Computed values

When a 2D sheet of BiSb3Se2Te4 (-0.8% in-plane uniaxial strain perpendicular to the shortest lattice vector) is calculated with DFT-PBE, the ionization potential is 4.93 eV.
When a 2D sheet of Hf3S4Se2 is calculated with DFT-r2SCAN (remark: doubtful), the ionization potential is 6.26 eV.
We ran HSE06@PBE on a 2D sheet of WMo3SSe7 (+2% in-plane biaxial strain) (remark: doubtful) and found that its ionization potential is 5.64 eV.
We ran LAK on a sheet of MoS2 and found that its ionization potential is 6.17 eV.
When a 2D sheet of Ti2Se3S3 is calculated with DFT-PBE (remark: doubtful), the ionization potential is 5.22 eV.
When a 2D sheet of GeSb2S4 is calculated with DFT-r2SCAN (remark: doubtful), the ionization potential is 5.12 eV.
When a sheet of ScGeBiS4 is calculated with DFT-PBEsol (remark: doubtful), the ionization potential is 6.56 eV.
When a 2D sheet of HfSSe is calculated with DFT-PBEsol, the ionization potential is 5.67 eV.
We ran HSE03 on a 2D sheet of GaSbSeTe2 (fixed InSbSeTe2 cell) (remark: doubtful) and found that its ionization potential is 5.16 eV.
We ran PBE+D3(BJ) on a 2D sheet of InS and found that its ionization potential is 6.40 eV.
When a 2D sheet of Bi2Se3 is calculated with DFT-PBE, the ionization potential is 5.67 eV.
We ran DFT-HSE06 on a sheet of CdBr2 (on the lattice of CdCl2) and found that its ionization potential is 7.73 eV.
We ran DFT-r2SCAN on a 2D sheet of GeSe and found that its ionization potential is 4.33 eV.
When a 2D sheet of GeSb2Te4 (-1% in-plane biaxial strain) is calculated with DFT-PBEsol (remark: doubtful), the ionization potential is 4.44 eV.
When a 2D sheet of Sc2SeTe2 is calculated with DFT-PBE (remark: doubtful), the ionization potential is 5.40 eV.
We ran rSCAN on a 2D sheet of Bi2Te3 and found that its ionization potential is 5.68 eV.
We ran DFT-PBE on a 2D sheet of InSbSeTe2 (remark: doubtful) and found that its ionization potential is 5.38 eV.
When a 2D sheet of NiIBr (+1% in-plane biaxial strain) is calculated with DFT-r2SCAN (remark: doubtful), the ionization potential is 5.57 eV.
When a 2D sheet of WMoS4 (-0.75% in-plane biaxial strain) is calculated with TPSS, the ionization potential is 5.85 eV.
We ran DFT-PBEsol on a 2D sheet of GaSe (+2% in-plane biaxial strain) and found that its ionization potential is 5.79 eV.
When a 2D sheet of SnSSe is calculated with DFT-r2SCAN (remark: doubtful), the ionization potential is 6.71 eV.
We ran HSEsol on a 2D sheet of CdF2 (uniaxial ε = +0.8% along the shortest lattice translation) and found that its ionization potential is 10.38 eV.
When a 2D sheet of SnYSbTe4 is calculated with PBEsol+SOC (remark: doubtful), the ionization potential is 5.75 eV.
When a 2D sheet of SnSe is calculated with HSE06@PBE, the ionization potential is 4.57 eV.
We ran DFT (LDA) on a 2D sheet of SnSe2 and found that its ionization potential is 6.25 eV.
When a sheet of SnPt3S2Se6 (-1.6% uniaxial strain along a shortest lattice vector) is calculated with DFT-PBE, the ionization potential is 5.33 eV.
We ran DFT (LDA) on a 2D sheet of Sb2SeTe2 (+0.8% in-plane biaxial strain) (remark: doubtful) and found that its ionization potential is 5.16 eV.
When a sheet of MnBi2S4 (-0.5% biaxial strain in its plane) is calculated with DFT-PBEsol, the ionization potential is 5.47 eV.
We ran HSE06@PBE on a 2D sheet of SnGeSSe (uniaxial ε = +2% along the shortest lattice translation) and found that its ionization potential is 4.95 eV.
When a 2D sheet of Pt2SSe3 is calculated with DFT-PBEsol (remark: doubtful), the ionization potential is 5.64 eV.
When a sheet of BiSBr (+0.75% biaxial strain in its plane) is calculated with HSEsol, the ionization potential is 7.27 eV.
We ran r2SCAN+D4 on a 2D sheet of InGaS2 (fixed InGaSe2 cell) (remark: doubtful) and found that its ionization potential is 6.43 eV.